When an O atom (neighbours Zn at 1.92 Å (which has 3 O), Zn at 1.93 Å (3 O), Zn at 1.93 Å (4 O), Zn at 2.28 Å (4 O); 3.29 Å from the defect) at an O vacancy (charge +1; the missing O was bonded to 4 Zn; nearest metals Zn at 1.8 Å, Zn at 2.3 Å, Zn at 2.5 Å, Zn at 2.7 Å and Zn at 3.1 Å) in amorphous Ga-Zn mixed oxide with a molar Ga-to-Zn ratio of 1:5 is calculated with r²SCAN (remark: a learned potential made the glass; it may ionize in a larger cell; this form is never the stable one in HSE06), the atomic s spin population ρs in the PAW sphere is 0.004 electrons and the p-projected spin density integrated over the atomic PAW sphere is 0.030 electrons. We ran ωB97M-V//ωB97X-D3(BJ) on the gas-phase dissociation B(iPr)Cl2 → B(iPr)Cl + Cl (remark: not checked against measurements) and found that its bond dissociation energy at 0 K is 5.30 eV. When CH3CHCHC(ads) → CH2CHCHC(ads) + H(ads) on Si-terminated C54-phase TiSi2(111) is calculated with RPBE//rev-vdW-DF2 (remark: not checked against measurements; the surface itself rearranges), the energy change of the surface reaction, each species adsorbed on its own is 0.25 eV. When a surface W atom (bonded to H and 10 W, and to C of the adsorbate; level with the adsorbate-free surface's top heavy atom; one of 3 alike) beside intact adsorbed (2,4-dimethylpentadienyl)(ethylcyclopentadienyl)ruthenium on adsorbate-free W (110) facet (θ = 0.88 nm⁻²) is calculated with PBEsol ΔSCF on r2SCAN+rVV10 geometries (remark: its lab check passed, but had no case like this; partly dissociated, with a bond stretched by over 18%), the W 4f7/2 XPS peak position on a Fermi-referenced binding-energy scale calibrated with one measured line is 31.24 eV and the W 4f7/2 binding energy shift relative to the substrate peak is -0.16 eV. We ran r²SCAN on an In atom (neighbours O at 2.10, 2.18, 2.22 and 2.32 Å; H at 1.78 Å; nearest metal In at 3.27 Å; 1.77 Å from the defect) at an O vacancy holding one H (charge +1; as H on metal; the missing O was bonded to 4 In; nearest metals In at 1.8 Å, In at 2.6 Å, In at 2.6 Å, In at 3.6 Å and In at 3.6 Å) in amorphous In2O3 (remark: not checked against measurements; a learned potential made the glass; includes a lasting rearrangement of the glass; without the cell's charged background, about 0.2 eV higher per unit of positive charge; with the core hole its sign may differ) and found that its initial-state ΔBE(In 1s) vs. the In mean in the defect-free film is 0.21 eV and its ΔEB(In 1s, initial state) with respect to the same site in the defect-free cell is -0.11 eV. We ran a mean-field microkinetic model on r2SCAN+rVV10//rev-vdW-DF2 (worse than guessing on published processes) on the Rh(C2H4)2(acac)/purge/O3/purge/H2/purge cycle for thermal ALD of Rh on Rh(111) (doses: 10 Pa for 2 s then 100 Pa for 10 s then 100 Pa for 10 s, with 5 s purges, acac: acetylacetonate) (remark: this model missed its lab check; the model has no sink for the precursor's carbon, so any that stays limits growth; the slab's lower magnetic state isn't used; near this end, deposition starts late, within 200 more cycles) and found that its ALD window start temperature (temperature scan 50 to 400 °C) is 100 °C. When the reaction PH3(g) + H* → PH2* + H2(g) (exchange with a surface group; the two bonds swap partners) at a surface Ge atom on H-covered Ge(111) (1.25 nm² cell) is calculated with rev-vdW-DF2//r2SCAN+rVV10 (remark: not checked against measurements), the adsorption energy before reaction, E(adsorbed) − E(separated) is -0.13 eV, the energy of the separated products relative to the separated reactants is -0.38 eV, the reaction energy to the adsorbed product state, referenced to the separated reactants, before desorption is -0.42 eV and the desorption energy of the gaseous product is 0.04 eV. When the gas-phase reaction Zn(C2H5)(hfac) → Zn + CH3CH2OC(CF3)CHC(CF3)O (hfac: hexafluoroacetylacetonate) is calculated with RPBE//PBE0-D3(BJ) (remark: not checked against measurements), the ΔH_298K of reaction is 153.3 kJ/mol. We ran r2SCAN+rVV10//rev-vdW-DF2 on the reaction ScCp2Cl(g) + 4 Al(C2H5)3(g) → Al3Sc(s) + AlCl(g) + 2 CpH(g) + 12 C2H4(g) + 5 H2(g) (remark: this method missed its lab check, putting depositions too far uphill) and found that its reaction energy from total electronic energies is 15.35 eV, its Gibbs free energy change at 200 °C for gaseous reactants and products each at 1 bar is 4.38 eV, its Gibbs free energy change at 300 °C for gaseous reactants and products each at 1 bar is 2.43 eV and its Gibbs free energy change at 400 °C for gaseous reactants and products each at 1 bar is 0.51 eV. When Ti at the (11-22)[1-100] symmetric tilt grain boundary in hcp Ru (one solute atom per 0.95 nm²) is calculated with r²SCAN (remark: not checked against measurements; the host has moments that may be an artifact), the E_seg^FS (substitutional site in bulk Ru → most stable site on either fracture surface, negative = bound) is -0.49 eV. We ran RPBE on r2SCAN+rVV10 geometries on a metal–ferroelectric–metal stack (P4mm BaTiO3 (001) film, TiC (001) electrodes, short-circuited) (17 cation planes thick, ending in BaO, rock-salt TiC strained to fit the film, abrupt single-domain model) (remark: the same calculation in r2SCAN+rVV10 missed its lab check; the electrode is strained by up to 8.2%; carriers spilled into the film in r2SCAN+rVV10, so barriers and fields reflect a pinned band edge, not the interface; includes any change in the interface's bonding) and found that its electron barrier with polarization pointing away from the electrode minus that with it pointing toward the electrode is -0.22 eV. When silver at an interstitial site in 3C-SiC in F-43m, No. 216 is calculated with r²SCAN, the silver Bader net charge at a total defect charge of +1 is 0.00 e. When the reaction O-H* + Mo(NtBu)2(NMe2)2 → O-Mo(NtBu)2(NMe2)* + HNMe2 (Mo(NtBu)2(NMe2)2 = bis(tert-butylimido)bis(dimethylamido)molybdenum) at a full inhibitor layer of butylphosphonic acid (bound by BuPO3H2 + OH* → PC4H10O3* + H2O; 3.4 per nm²), less one molecule per cell, on amorphous SiO2 with 4.1×10¹⁴ OH/cm² (simulation cell cross-section 1.45 nm²) is calculated with r2SCAN+rVV10 (remark: not checked against measurements; a lower path may exist; one patch of a glass that a learned potential made; the slab has a lower form), the ΔE‡ relative to the separated reactants is -0.17 eV and the transition-state energy relative to the adsorbed state is 0.83 eV. We ran transition-state theory on CCSD(T)//PBE0-D3(BJ) on the gas-phase reaction Mo(EtCp)2H2 + H2 → Mo(EtCp)H3 + EtCpH (remark: not checked against measurements; the saddle lies below the separated products; a ground state's spin is unsure; the products need a change of spin; oxidative addition wasn't searched) and found that its base-10 logarithm of the per-molecule reaction rate in s⁻¹ at 200 °C and p(co-reactant) = 100 Pa is -28.2, its base-10 logarithm of the per-molecule reaction rate in s⁻¹ at 300 °C and p(co-reactant) = 100 Pa is -22.5 and its base-10 logarithm of the per-molecule reaction rate in s⁻¹ at 400 °C and p(co-reactant) = 100 Pa is -18.6. When wurtzite GaN co-doped with Mg (8.33% of cation sites) and Ta (4.17% of cation sites) (σ = 0, monodomain, single SQS configuration, Ga42Mg4Ta2N48) is calculated with r2SCAN+rVV10 (remark: not checked against measurements), the piezoelectric modulus e33 is 0.93 C/m2, the piezoelectric modulus e31 is -0.43 C/m2, the piezoelectric modulus e15 is -0.29 C/m2 and the piezoelectric modulus e31,f of a laterally clamped film is -0.70 C/m2. When an O atom (bonded to 4 Zn at 1.92 to 2.03 Å) in amorphous oxide with a metal composition of In:Ga:Zn = 1:3:6 (pristine structure from quench run 2) is calculated with r2SCAN with semicore states (remark: such values missed their lab check; a learned potential made the glass), the ¹⁷O QCC (C_Q) is 1.62 MHz. We ran HSE06-D3//r2SCAN+rVV10 on atomic F adsorbed on AlN(10-10), with one F on each top Al and one H on each top N (coverage 1.08 per nm²) (remark: not checked against measurements; a bond of the surface opens) and found that its adsorption energy E_ads (negative = exothermic) is -1.43 eV and its ΔE_ads relative to ½ F2(g) is -0.66 eV. When Si–Ge oxidation by HO2⁻(aq) in SiGe modeled as the SiH2F-GeH3 cluster (stepwise oxidative pathway, 1 M etchant, 3 added explicit waters) is calculated with ωB97M-V/SMD//B3LYP-D4 (remark: this method missed its lab check; another path, with a much lower barrier, may be taken instead; ωB97M-V's barriers for Ge and SiGe are far above those from measured etch rates), the ΔG‡(25 °C, largest rise from reactants or any earlier minimum) is 36.3 kJ/mol and the common logarithm of the transition-state theory (TST) rate per bond per second in 1 molar etchant at 25 °C is 6.4. When Te-substituted ZrO2 (monoclinic, P21/c) with a Te cation fraction of 3.12% (fully relaxed, single Zr31TeO64 SQS) is calculated with r²SCAN, the mean static dielectric constant at fixed strain is 20.6, the lowest principal static dielectric constant at constant strain is 17.2, the ε2^S (static, ε1^S ≤ ε2^S ≤ ε3^S, principal values) is 21.8 and the highest principal component of the static clamped-strain permittivity is 23.0. When antipolar orthorhombic Pbca Hf0.5Zr0.5O2 with a dysprosium cation fraction of 6.25% and a compensating oxygen-vacancy concentration of 1.56% of O sites (fully relaxed, single Hf15Zr15Dy2O63 SQS) is calculated with LDA (remark: not checked against measurements; 4f levels left out), the theoretical band-gap energy (counting any defect levels) is 3.5 eV. We ran r²SCAN on C in Fd-3m (under a constant hydrostatic tension of 2 GPa, in tension along [100], other stresses relaxed, stress and strain counted from the hydrostatic state) (remark: on a coarse k-mesh that may miss the band edges) and found that its band gap at the r2SCAN maximum stress is 0.00 eV. We ran HSE06 on r2SCAN geometries on an O atom (bonded to 1 In, 1 Ga and 1 Zn; 3.67 Å from the defect) at an O vacancy (charge +2; the missing O was bonded to 2 In, 1 Ga and 1 Zn; nearest metals Ga at 2.2 Å, Zn at 2.4 Å, In at 2.4 Å, In at 3.0 Å and Zn at 3.4 Å) in amorphous InGaZnO4 (remark: such values missed their lab check; a learned potential made the glass; the sign means little, as η is near 1) and found that its ¹⁷O QCC (C_Q) is -4.96 MHz. When one Ar atom in a-GeS2 (at the limiting aperture of a single model cell, centered 2.48 Å from the closest atom of the undeformed glass, with a nearest contact of 3.02 Å from diffusant Ar to network S) is calculated with r2SCAN+rVV10 (remark: a learned potential made the glass; the top is approximate, as no saddle converged), the length of the jump through the saddle point is 5.9 angstrom, the maximum net host-atom displacement Δr_max for the jump is 0.7 angstrom, the migration energy Em for that individual jump from its shallower side, computed with coarser settings is 0.16 eV and the energy barrier for that single jump from its lower-energy side at coarser settings is 0.66 eV. When H2O adsorbed on a full inhibitor layer of methanesulfonic acid (bound by MeSO3H + OH* → CH3SO3* + H2O; 4.2 per nm²) on amorphous HfO2 with 6.7 OH per nm² (1.19 nm² cell) is calculated with transition-state theory on r2SCAN+rVV10 (remark: this method missed its lab check on layers' densities and losses; one patch of a glass that a learned potential made), the Arrhenius desorption activation energy of the intact molecule at 250 °C is 0.90 eV, the log10(A_des / s⁻¹) for molecular desorption at 250 °C is 16.6, the log10 of the rate coefficient for molecular desorption in s⁻¹ at 150 °C is 5.8, the log10 of the rate coefficient for molecular desorption in s⁻¹ at 250 °C is 7.9, the log10 of the rate coefficient for molecular desorption in s⁻¹ at 350 °C is 9.3 and the log10 of the rate coefficient for molecular desorption in s⁻¹ at 450 °C is 10.2.